Computed values

At the HISS level, K2Na2TiTe4 (space group No. 21) (-1% (100) biaxial strain) shows a V/N of 41.5 Å³ per atom.

According to DFT (PBEsol), Ga4NP2As (space group No. 25) has a V/N of 18.2 Å³ per atom.